BH2N(C(CH3)(NCH(CH3)2))(CH(CH3)2) adsorbed on the Co(0001) surface by detailed balance with unit sticking on optB88-vdW//rev-vdW-DF2 (remark: the same calculation in rev-vdW-DF2 missed its lab check on binding energies) → log10 of the desorption rate constant in s⁻¹ at 200 °C -3.7, log10 of the desorption rate constant in s⁻¹ at 300 °C 0.5, log10 of the desorption rate constant in s⁻¹ at 400 °C 3.4
reaction Ru(C6H6)(chd)* → Ru(chd)* + C6H6* on Ru(0001) precovered with 10.1 H per nm², 1.59 nm² cell, chd: 1,3-cyclohexadiene by rev-vdW-DF2 (remark: this method missed its lab check on clean surfaces' barriers; the search may have missed a lower arrangement of the layer; the path may rise further; any barrier to entering the layer is left out; only an estimate, as no saddle converged) → energy of the activated complex relative to the reactant in the gas phase -0.67 eV
IGZO in P2/m, Sn–vacancy complex (Sn_In–V_O), ordered cation sublattice, In site [6 O, avg. 2.19 Å] and O site [1 Ga + 3 In, avg. 2.15 Å], net moment 0 μB (charge +3) and 1 μB (charge +2), charge +2 in a metastable configuration by DFT (r2SCAN) (remark: one charge is never the lowest (negative U); the pair isn't bound at some charges; one vibration describes it poorly; from an extrapolated curve; such barriers missed their lab check, and real ones can be far lower) → ΔEb for electron capture, q = +3 (classical, from potential energy curves along the configuration coordinate) 0.10 eV, Marcus barrier for conduction-band electron capture by the +3 charge state 0.06 eV, non-radiative hole-capture barrier by Marcus theory, starting from charge state +2 0.08 eV
Cu (111), bare, reaction HfCp(NMe2)3 → Hf(C5H5)(NMe2)2* + NMe2* (HfCp(NMe2)3 = (cyclopentadienyl)tris(dimethylamido)hafnium) at a full inhibitor layer of 1-octanethiol (bound by OctSH → C8H17S* + ½ H2; 6.1 per nm²), 1.48 nm² slab cell, gas phase at 10 Pa by transition-state theory on rev-vdW-DF2//r2SCAN+rVV10 (remark: not checked against measurements; a surface atom is drawn up, over an unknown barrier; from a constrained structure, not a true saddle; its electronic state is in doubt; the final products' energy is unknown; with estimated vibrations) → log10(net TOF / s⁻¹) at 150 °C, without competing reactions -52.7, log10(net TOF / s⁻¹) at 250 °C, without competing reactions -43.7, log10(net TOF / s⁻¹) at 350 °C, without competing reactions -37.5
β-Si3N4(0001) with 6.0 NH2/nm² and 6.0 NH/nm², band of the rock of NH2 bonded to Si (the higher in wavenumber of 2 such; 4 modes per cell) at the reacting site after the step N-H* + MoCl5 → N-MoCl4* + HCl, simulation cell of 1.5 nm² by rev-vdW-DF2 (remark: not checked against measurements; the product may have lower forms) → IR band intensity per simulation cell (electric field along the surface normal) 20 km/mol
CH2OH adspecies on the Si termination of tetragonal WSi2(112) by rev-vdW-DF2 (remark: this method missed its lab check) → formation energy referenced to gas-phase CH4, H2O and H2 0.59 eV
HgNa in Cmcm, r²SCAN geometry, c < a < b setting by r2SCAN + Boltzmann transport with a constant mean free path (remark: not checked against measurements) → three-axis-averaged transverse orbital Δρ/ρ(0) at Bℓ = 100 T nm (ℓ the mean free path) 3.2 %, three-axis-averaged transverse orbital Δρ/ρ(0) at Bℓ = 1000 T nm (ℓ the mean free path) 69 %, orbital LMR at B × MFP = 100 T nm (mean of three axes) 1.5 %, orbital LMR at B × MFP = 1000 T nm (mean of three axes) 24 %
short-circuited thin-film capacitor of (001)-oriented P4mm BaTiO3 contacted by the SrO planes of two SrRuO3(001) electrodes, 17-cation-layer film, TiO2 termination, biaxial epitaxial strain of -2%, SrRuO3 (cubic perovskite) strained to the film lattice, abrupt monodomain model, polarization pointing from the first layer to the last by r2SCAN+rVV10 (remark: not checked against measurements) → out-of-plane polar shift between the cation and anion sublattices at cation layer 1 0.14 angstrom, out-of-plane polar shift between the cation and anion sublattices at cation layer 2 0.14 angstrom, out-of-plane polar shift between the cation and anion sublattices at cation layer 3 0.15 angstrom, out-of-plane polar shift between the cation and anion sublattices at cation layer 4 0.13 angstrom, out-of-plane polar shift between the cation and anion sublattices at cation layer 5 0.15 angstrom, out-of-plane polar shift between the cation and anion sublattices at cation layer 6 0.13 angstrom
Cl-for-Al substitution at the CSL interface of Al3Sc(111) and WC-type TaN(0001) (Ta-terminated), solute replacing Al, d = 1.1 Å from the interface plane, solute density 1/0.87 nm⁻², coincidence cell 1:4, twist 0°, ε(TaN) = -1.6%, -1.6% by DFT (r2SCAN) (remark: not checked against measurements; an idealized interface, with no sites tried inside the TaN) → E_seg vs. substitutional solute in bulk Al3Sc (E_seg < 0: segregation favored) 0.21 eV
C in place of one Ru atom 4.2 Å below the Ru/Si-terminated CsCl-type RuSi(110) surface, C relaxes off the site by BEEF-vdW on rescaled rev-vdW-DF2 geometries (remark: the same calculation in rev-vdW-DF2 missed its lab check on pure metals) → E_sub (C from CH4(g) − 2 H2(g), Ru to Ru(s)) 5.28 eV
amorphous Al2O3 with 7.2 OH per nm², reaction O-H* + Mo(PhEt)2 → O-Mo(PhEt)(PhEt·H)* (Mo(PhEt)2 = bis(ethylbenzene)molybdenum) at a full inhibitor layer of bis(dimethylamino)dimethylsilane (bound by SiMe2(NMe2)2 + H* → SiC4H12N* + C2H7N; 1.8 per nm²), 1.11 nm² cell, gas at 10 Pa by transition-state theory on optB88-vdW//r2SCAN+rVV10 (remark: not checked against measurements; a spectator ligand has slipped on or left its metal; an unconfirmed saddle; crowded by its periodic images; one patch of a glass that a learned potential made; the product can fall back, so it assumes a further step that takes 1 s; the slab has a lower form; with estimated vibrations) → log10(net TOF / s⁻¹) at 150 °C, without competing reactions -26.9, log10(net TOF / s⁻¹) at 250 °C, without competing reactions -24.0, log10(net TOF / s⁻¹) at 350 °C, without competing reactions -22.8
a-In–Ga–Zn–O with cation ratio In:Ga:Zn = 1:2:1, O atom (bonded to 1 Ga and 2 Zn; 3.05 Å from the defect) at an O vacancy (charge 0; the missing O was bonded to 2 Ga and 1 Zn; nearest metals Ga at 1.5 Å, Ga at 1.6 Å, Zn at 2.1 Å, Zn at 3.4 Å and Ga at 3.5 Å) by LAK on r2SCAN geometries (remark: such values missed their lab check; a learned potential made the glass) → ¹⁷O C_Q 4.72 MHz
a shorted capacitor of tetragonal (P4mm) KNbO3 (001) between NbO2-ended SrNbO3(001) electrodes, 17 cation planes thick, ending in KO, cubic perovskite SrNbO3 strained to fit the film, abrupt single-domain model by r2SCAN+rVV10 (remark: not checked against measurements) → lower principal misfit strain in the electrode fitted to the film (+ tensile, − compressive) -1.4 %, upper principal value of the electrode's lattice-mismatch strain when fitted to the film (positive if stretched) -1.4 %
amorphous SiO2 with 4.1×10¹⁴ OH/cm², reaction O-H* + O-Si(nPr)Cl2* → (O)2Si(nPr)Cl* + HCl (later ligand exchange; following O-H* + Si(nPr)Cl3 → O-Si(nPr)Cl2* + HCl; the grafted Si is bonded to one O of the surface), surface supercell of 1.45 nm² by r2SCAN+rVV10 (remark: one patch of a glass that a learned potential made) → lower bound on the imaginary mode frequency at the first-order saddle point 422 1/cm
As in place of one Si atom in the top plane of the Si/Ti-terminated C54-TiSi2(131) surface, c > b > a cell setting by BEEF-vdW on rescaled rev-vdW-DF2 geometries (remark: the same calculation in rev-vdW-DF2 missed its lab check on pure metals) → ΔE for host + AsH3(g) → host with As in place of one Si + 3/2 H2(g) + Si(s) -1.48 eV, E_segr from a like site at 4.6 Å depth to this site (negative if exothermic) -0.84 eV
SiO2 on the polar planes of GaN, N atom (bonded to 1 Si at 1.89 Å and 3 Ga at 1.92 to 2.06 Å; 3.0 Å from the defect's centre; 0.3 Å into the GaN from the interface at the N face (000-1) of GaN) at interstitial H (charge +1; 2.5 Å into the GaN from the interface at the N face (000-1) of GaN) in a stack by HSE06 ΔSCF (remark: atoms' shifts narrowly missed their lab check; one small model of the interface) → N 1s CLS vs. the same atom with the defect absent 0.74 eV
gaseous MoCl4(NCMe)2, name: bis(acetonitrile)tetrachloromolybdenum by PBE0-D3(BJ)//ωB97X-D3(BJ) (remark: not checked against measurements) → first vertical ionization energy 7.71 eV, adiabatic ionisation energy 7.32 eV, EA (vertical) 2.18 eV, AEA 2.47 eV, vertical detachment energy of the anion 2.70 eV
gas-phase dissociative ionization e⁻ + YCl2(OiPr) → YCl2 + OiPr⁺ (rearranged) + 2 e⁻ by PBE0-D3(BJ)//ωB97X-D3(BJ) (remark: not checked against measurements) → 0 K thermochemical threshold energy 10.59 eV
amorphous In-Ga mixed oxide with a molar In-to-Ga ratio of 3:1, O atom (neighbours Ga at 1.78 Å (which has 4 O), In at 2.06 Å (6 O), In at 2.08 Å (5 O)), pristine structure from quench run 4, 1 eV line broadening, absolute energy scale set by the measured peak of ZnO by r2SCAN with half a core hole (remark: such values missed their lab check; a learned potential made the glass) → O K-edge absorption onset at a cross section of 0.25 Mb 532.17 eV, normalized first moment of the O K-edge XAS spectrum over 528–548 eV 539.14 eV, O K-edge XAS peak position (1st of 3 peaks) 535.1 eV, O K-edge XAS peak position (peak 2 of 3) 539.9 eV, O K-edge photoabsorption peak location (no. 3 of 3) 543.7 eV
B-tantalum pentoxide in C2/c, Cl substituting for O, 4e Wyckoff site, 2 Ta neighbours, mean distance 1.91 Å by r2SCAN with HSE06 band edges + a polaron self-interaction correction (remark: the host's gap is unsure; this method missed its lab check) → trap level Et − Ev (+1/0) 4.33 eV, trap depth Ec − Et (+1/0) 0.41 eV
Sb-doped InGaZnO4 (R3m, 6.25% of In sites, 7.7×10²⁰ cm⁻³), gallium and zinc occupying different crystal layers, neutral dopant superlattice, r2SCAN cell parameters of the undoped host, SOC excluded by LAK on r2SCAN geometries (remark: not checked against measurements) → calculated center of gravity of the in-gap impurity band relative to the valence-band maximum 1.61 eV, calculated E_min − E_VBM for the impurity band in the gap 1.34 eV, calculated upper edge of the in-gap impurity band relative to the VBM 1.66 eV, filling factor of the impurity band within the energy gap 100 %, weight of the in-gap impurity states on the Sb site 31 %, contribution of the atoms neighboring Sb to the in-gap impurity band 50 %
O_i defect in amorphous In-Ga-Zn oxide, cation ratio In:Ga:Zn = 1:3:2, at a site where it rests at charge 0 as a peroxide ion, with O bonded to Ga at 1.87 Å, Zn at 2.05 Å, and O bonded to Zn at 2.07 Å, In at 2.14 Å, Fermi level at the conduction band minimum, against ½O2 by HISS (remark: a learned potential made the glass; not checked against measurements, and a related check on crystals missed; a single hole may be bound too weakly; one site in one model; a lower form of another sort isn't counted) → E_f (q = -1) 0.23 eV
silicon (001) (clean, 2x1 reconstruction), band of the bend of SiH bonded to three Si (2 modes per cell) at the reacting site after the step Ge2H6(g) → Ge2H5* + H* (at neighbouring atoms of two dimers in one row (bare Si and bare Si)), simulation cell of 2.4 nm² by rev-vdW-DF2 (remark: not checked against measurements; the product may have lower forms) → IR band intensity per simulation cell (electric field along the surface normal) 0.1 km/mol
substrate-free 1L 2H-MoTe2 with one Bi adatom by hybrid DFT (HSE06) (remark: the defect holds the carrier little better than the perfect sheet does; such values missed their lab check) → trap level Et − Ev (0/-1) 1.65 eV, trap depth Ec − Et (0/-1) -0.08 eV, absolute (0/-1) transition level (vacuum level = 0) -3.57 eV
F on O's site in amorphous In-Ga-Zn oxide (In:Ga:Zn = 2:3:1), at an O site originally bonded to Ga at 1.84 Å, Ga at 1.87 Å, In at 2.07 Å by DFT (r2SCAN) (remark: a learned potential made the glass; not checked against measurements; one site in one model) → V_O filling energy per ½F2 (charge 0 vacant, +1 occupied, εF at the CBM, negative if energy is released) -4.02 eV, V_O filling energy per ½F2 (charge +2 vacant, +1 occupied, εF at the CBM, negative if energy is released) -5.11 eV
reaction HF + SiHF2(SiH3) → SiF3(SiH3) + H2 in aqueous solution, 1 M undissociated species in pure water, implicit solvent only by ωB97M-V/C-PCM//B3LYP-D4 (remark: checked against only a few measurements) → change in Gibbs energy on reaction at 25 °C -126.8 kJ mol⁻¹
gas-phase dissociation SnCl4(NHMe2)⁻ → SnCl4⁻ + HNMe2 by ωB97M-V//ωB97X-D3(BJ) (remark: not checked against measurements) → ΔE of dissociation at 0 K 0.50 eV
gaseous GaHI2, name: hydridodiiodogallium by ωB97M-V without VV10//ωB97X-D3(BJ) → molecular dipole moment 1.04 D
Ni + Lu system (two neutral atoms in free space), best candidate found for the electronic ground state by scalar-relativistic r2SCAN → HOMO level at 0.7 Å separation -3.69 eV, HOMO level at 0.8 Å separation -3.55 eV, HOMO level at 0.9 Å separation -3.52 eV, HOMO level at 1 Å separation -3.39 eV, HOMO level at 1.1 Å separation -3.28 eV, HOMO level at 1.2 Å separation -3.17 eV
gaseous RuO3(OSi(OSiH3)3)Cl by ωB97X-D3(BJ) (remark: a species has a lower, rearranged form) → molecular dipole moment 2.83 D
SiFI* → SiF* + I* on Ni/Si-terminated NiSi(111) by rev-vdW-DF2 (remark: not checked against measurements; the surface itself rearranges; an adsorbate has partly split) → reaction energy with each species adsorbed separately -0.70 eV
gaseous Rh(acac)(CO), acac: acetylacetonate by ωB97M-V//ωB97X-D3(BJ) → lowest-energy spin multiplicity 1